Simulation summary

Calculations on a Ti vacancy in a stack of orthorhombic Hf0.5Zr0.5O2 between TiN(111) electrodes with 5.6 more O per nm² (interface 1, first electrode layer from the oxide, 3 nitrogen and 3 oxygen neighbours, N = 6.3×10¹³ cm⁻²) with r2SCAN (remark: one site in one model) yield a nearest O-O distance spanning the vacancy of 3.02 Å.